2H-Se₂W, Ti on the W site, 2H polytype, at the measured lattice, charge -2, atom: Se with 1 Ti at 2.52 Å and 2 W at 2.53 Å, 2.5 Å from the defect / r2SCAN ΔSCF (remark: such values missed their lab check, which had only other elements) / Se 3d core-electron binding energy shift (ΔCEBE) relative to the pristine lattice: -1.24 eV / initial-state term of ΔEB(Se 3d) (defective minus perfect crystal): -1.23 eV / final-state contribution to the Se 3d core-level shift relative to the perfect crystal: -0.01 eV
gas-phase dissociation SeMe(SMe) → Se(SMe) + CH3 / r2SCAN-D4//ωB97X-D3(BJ) (remark: not checked against measurements) / ΔE_diss(0 K): 2.02 eV
4H-SiC(0001), with one OH on each top Si atom, ordered monolayer of the aminosilane C22H49NSi (O-H* + R-SiMe2(NMe2) → O-SiMe2R* + HNMe2, R = octadecyl), 2.44 × 10¹⁴ molecules/cm², 1 per cell / rev-vdW-DF2 (remark: on the hexagonally stacked one of this polytype's two terraces) / number of gauche defects in the tails: 0 per cell / mean count of surface attachment bonds: 1 per molecule / Si_ads–O_surf bond distance: 1.68 Å
amorphous In-Zn mixed oxide with a molar In-to-Zn ratio of 5:1, In atom (bonded to 5 O; 3.59 Å from the defect) at an O vacancy holding one H (charge +1; as H on metal; the missing O was bonded to 1 In and 2 Zn; nearest metals In at 1.8 Å, Zn at 2.1 Å, Zn at 2.7 Å, In at 3.6 Å and In at 3.6 Å) / r2SCAN (remark: such values missed their lab check, which had only other elements; a learned potential made the glass) / ¹¹⁵In NMR quadrupolar coupling parameter C_Q: 161 MHz / EFG asymmetry parameter η: 0.55
gas-phase DEA reaction B(CF₃)Cl₂ + e⁻ → B(CF₃)Cl⁻ + Cl / PBE0-D3(BJ)//ωB97X-D3(BJ) (remark: not checked against measurements; a ground state's spin is unsure) / thermodynamic threshold energy at 0 K: 3.84 eV
wurtzite AlN with Si on 6.25% of the cation sites and compensating vacancies on 2.08% of the cation sites, (0001) film at +2% biaxial strain, one quasi-random Al44Si3N48 cell / PBEsol (remark: the same calculation in HSE06 missed its lab check) / theoretical band-gap energy (counting any defect levels): 2.50 eV
H_i in a-In-Zn-O (In:Zn = 1:2) / r2SCAN (remark: a learned potential made the glass; not checked against measurements; some of its traps are shallow in r2SCAN, and may ionise in a larger cell) / σ[E(OH + 2 adjacent trapped e⁻) − E(hydride)] across sites for q = -1: 0.47 eV
one H atom on free-standing monolayer h-BN with a four-atom hole (one N and its three neighbours) whose 6 rim atoms are replaced by O / HSE06-D3(BJ) on r2SCAN+rVV10 geometries (remark: r2SCAN+rVV10 missed the one such barrier measured; partly strain, at r2SCAN+rVV10's lattice constant) / activation energy for crossing the sheet from the site where it lands: 0.16 eV / TS energy for crossing the sheet (free-atom reference): 0.13 eV / energy relative to ½ H2 (at the transition state for passing through): 2.39 eV / energy relative to an adatom on the pristine sheet (at the transition state for passing through): 0.16 eV
α-quartz SiO₂(0001) with 9.7 × 10¹⁴ F atoms/cm², etch step (*O)2SiF2 + FNO(g) → (*O)SiF3 + *ONO (FNO breaking the Si-O back bond), computational cell spanning 1.44 nm² in the surface plane / HSE06-D3(BJ)//r2SCAN+rVV10 with a ωB97M-V cluster correction (remark: r2SCAN+rVV10 missed its lab check on barriers; a lower path may exist) / intrinsic activation barrier (referenced to the adsorbed reactants): 0.82 eV / relative TS energy (separated reactants = 0): 0.67 eV / Ea,rev: 0.28 eV / overall energy barrier (largest rise from any state to a later one): 0.82 eV
the gas-phase reaction MoCl5(hmds) → MoCl5 + hmds, hmds: bis(trimethylsilyl)amido / CCSD(T)//PBE0-D3(BJ) (remark: not checked against measurements) / BDE_298: 170.3 kJ/mol
amorphous Ga-Zn mixed oxide with a molar Ga-to-Zn ratio of 1:5, Zn atom (bonded to 4 O at 1.94 to 2.06 Å), no defects, quench #2 / LAK on r2SCAN geometries (remark: such values missed their lab check; a learned potential made the glass) / nuclear quadrupole coupling constant C_Q of ⁶⁷Zn: 29.3 MHz
orthorhombic PtSi [Pnma], off-center F on the Si site / r2SCAN + defect scattering theory (remark: not checked against measurements; the crystal distorts easily, so it may depend on the cell; may depend on the cell's size) / isotropic average of the dilute-limit defect resistivity per at.%: 42.3 μΩ cm per at.%
a-InGaZnO₄ (cooling rate 3 K/ps), nearest metal to an H on metal at an O vacancy holding one H (charge +1) / HSE06 ΔSCF on r2SCAN geometries (remark: not checked against measurements; a learned potential made the glass; without the cell's charged background, about 0.2 eV higher per unit of positive charge; most sites include a lasting rearrangement of the glass) / average Ga 2p chemical shift at 9 gallium sites from the mean gallium binding energy in the defect-free film: 0.19 eV / min. ΔBE(Ga 2p) (9 Ga sites, vs. mean Ga BE of the defect-free film): -0.06 eV / Ga 2p core-level binding energy shift relative to the Ga average in the defect-free film (maximum over 9 sites where the atom is Ga): 0.46 eV
Ru(101̄5) (stepped surface) with Hf on one top-plane Ru site / r2SCAN+rVV10 on rescaled rev-vdW-DF2 geometries (remark: the same calculation in rev-vdW-DF2 missed its lab check on pure metals) / substitutional energy of Hf at the Ru site (μ_Hf and μ_Ru from the pure solids): -1.93 eV / segregation energy ΔE_seg referenced to a like site 3.9 Å beneath the surface (negative values favour this site): -0.93 eV
amorphous HfO2 with 6.7 OH per nm², then modified (OH replaced by F: 0.8 per nm²), recoil ejection of HfF from the surface, 15.4 eV center-of-mass recoil of HfF along the outward normal, with its Hf atom 1.67 Å below the highest atom and 6 Hf-O bonds to the substrate, cell area 1.19 nm², T = 0 K, one trajectory / r2SCAN molecular dynamics (remark: may be off, as the trajectory didn't conserve energy well; the fragment may still share charge with the slab where its flight was stopped; a learned potential made the glass) / change in HfF height from 0 to 13.3 fs: 0.500 Å / change in HfF height from 0 to 28.3 fs: 1.02 Å / change in HfF height from 0 to 44.8 fs: 1.52 Å / change in HfF height from 0 to 64.3 fs: 2.04 Å / change in HfF height from 0 to 82.3 fs: 2.51 Å / change in HfF height from 0 to 107.8 fs: 3.02 Å
amorphous Ga-Zn oxide (Ga:Zn = 1:2), Zn atom (bonded to 5 O at 1.99 to 2.13 Å), defect-free, quenched sample 1 / r2SCAN with semicore states (remark: such values missed their lab check; a learned potential made the glass) / nuclear quadrupole coupling constant C_Q of ⁶⁷Zn: 14.6 MHz
H-terminated Si(111) (one H per surface Si atom), ordered monolayer of the alkene C8H8 (Si-H* + R-CH=CH2 → Si-CH2CH2R*, R = phenyl), 3.91 × 10¹⁴ molecules/cm², 2 per cell / r2SCAN+rVV10 on rev-vdW-DF2 geometries (remark: not checked against measurements) / average reaction energy per adsorbate (uncoated surface and gas as reference, negative = favourable): -1.76 eV
tetragonal MoSi₂ [I4/mmm], Zn on the Mo site / RPBE (remark: not checked against measurements) / formation energy relative to the most stable Zn site in the extreme Mo-rich limit, where a native defect has zero formation energy: 6.22 eV / formation energy relative to the most stable Zn site in the extreme Si-rich limit, where a native defect has zero formation energy: 0.00 eV / relative formation energy of Zn (most stable site = 0) at chemical potentials midway between the two limits: 2.20 eV
GaN(10-10), with one NH2 on each top Ga and one H on each top N, surface N atom (bonded to H and Ga, and to Mo of the adsorbate; 0.1 Å above the adsorbate-free surface's top heavy atom) beside the adsorbed product of the step N-H* + MoO2Cl2 → N-MoO2Cl* + HCl, coverage 1.01 per nm² / r2SCAN on r2SCAN+rVV10 geometries (remark: the product may have lower forms) / Bader charge on N in the ground state: -1.35 e / Bader atomic charge q(N) in the core-hole final state, hole charge counted: -1.26 e
amorphous Ga2O3, Ga atom (bonded to 6 O; 3.27 Å from the defect) at an O vacancy holding two H (charge +2; as one H on metal and a hydroxyl; the missing O was bonded to 3 Ga; nearest metals Ga at 1.8 Å, Ga at 1.8 Å, Ga at 2.6 Å, Ga at 3.1 Å and Ga at 3.5 Å) / HSE06 on r2SCAN geometries (remark: such values missed their lab check; a learned potential made the glass) / quadrupole interaction constant C_Q of the ⁷¹Ga nucleus: 7.5 MHz
the reaction Co(acac)2* → Co(acac)* + acac* on Al/Co-terminated CoAl(110) precovered with 5.0 CH3 per nm², 1.6 nm² cell, acac: acetylacetonate / rev-vdW-DF2 (remark: this method missed its lab check on clean surfaces' barriers; the layer rearranges into a higher form than its reference, and a lower one may exist; getting through the layer probably has a higher barrier; only an estimate, as no saddle converged) / forward activation barrier from the adsorbed reactant: 0.44 eV / ETS − E(gas-phase reactant): -0.59 eV
hydroxylated α-Al₂O₃(0001) (15.3 bridging OH/nm²), intact adsorbed acetic acid, surface coverage 0.73 nm⁻² / r2SCAN on r2SCAN+rVV10 geometries / ΔE_vac relative to the adsorbate-free surface: 0.00 eV
rhombohedral Bi2Te3 [R-3m], Cu on Bi's site, in the growth that favours it most, with chemical potentials relative to the elements of -0.14 eV for Cu and -0.67 eV for Bi / r2SCAN+rVV10 with HSE06 band edges + a hydrogenic model with r2SCAN's band mass (remark: not checked against measurements) / defect formation energy at the valence band maximum (q = 0): 1.41 eV / defect formation energy at the valence band maximum (q = -1): 1.41 eV
gaseous BHI2 / PBE0-D3(BJ) / r(B–I): 2.10 Å / r(B–H): 1.19 Å
SiF₃* on Si-terminated NbSi₂(101̄2) / rev-vdW-DF2 (remark: this method missed its lab check) / E_f [HF(g)/SiH₄(g)/H₂(g) reference]: -4.42 eV
normal spinel Al₂MgO₄, B on the Al site / HSE06 / ZPL (e⁻ capture at q = +1): 6.07 eV / dFC (electron capture, initial charge state +1): 1.35 eV / mean phonon energy of the q → q − 1 electron-capture transition with q = +1: 76 meV / lower bound on the Huang–Rhys factor S for electron capture in charge state +1: 17.6 / classical electron capture barrier for charge state +1: 4.13 eV / photoluminescence peak energy for radiative recombination of a conduction-band electron with the defect in charge state +1: 4.72 eV
Nb [Im-3m], step along [1-11] on the (110) surface, unreconstructed, one layer high, from the vicinal (6 5 -1) surface with terraces 14.8 Å wide / LDA on rescaled PBEsol geometries (remark: such dipoles came out smaller than the few measured ones) / step dipole moment per repeat unit (positive when it reduces the work function): 0.255 D
antipolar orthorhombic (Pbca) ZrO2 with Ce on 6.25% of the cation sites, with the dopants filling adjacent cation planes in turn, normal to the polar phase's c axis, stress-free, Zr30Ce2O64 cell / PBEsol / smallest of the three pseudocubic lattice parameters: 5.053 Å / median of the three pseudocubic lattice parameters: 5.095 Å / largest pseudocubic lattice parameter: 5.265 Å
pristine Cu(111), inhibitor layer of aniline (bound by aniline → C6H6N* + ½ H2), cell footprint 1.48 nm² / RPBE//r2SCAN+rVV10 (remark: r2SCAN+rVV10 missed its lab check on layers' densities and losses; the full layer is unfavourable at 200 °C and 100 Pa) / differential adsorption reaction energy per molecule, 4.7 → 5.4 molecules/nm² (negative = exothermic): 3.17 eV / differential adsorption reaction energy per molecule, 5.4 → 6.1 molecules/nm² (negative = exothermic): 7.93 eV
wurtzite AlN [P63mc], Sr on Al's site, charge -1 / PBEsol / minimum principal value of the onsite force-constant tensor Φii of the strontium atom: 15.6 eV/Å² / Sr self-force constant in the principal direction of intermediate stiffness: 16.9 eV/Å² / Sr self-force constant along the stiffest principal axis: 16.9 eV/Å²
gaseous Ir(C5Me5)(CO)2⁻, doublet, anion of: dicarbonyl(pentamethylcyclopentadienyl)iridium / ωB97X-D3(BJ) (remark: the ion is at best metastable) / zero-point energy correction: 6.440 eV
gas-phase reaction AlMe2Cl + H2O → AlMe2(OH) + HCl / transition-state theory on ωB97M(2)//ωB97M-V (remark: not checked against measurements; the saddle lies below the separated products; the reactants first form a complex; the barrier from the reactants' complex may be much higher) / lg(k′/s⁻¹) at 200 °C and 100 Pa coreactant partial pressure, pseudo-first-order: 2.1 / lg(k′/s⁻¹) at 300 °C and 100 Pa coreactant partial pressure, pseudo-first-order: 2.2 / lg(k′/s⁻¹) at 400 °C and 100 Pa coreactant partial pressure, pseudo-first-order: 2.3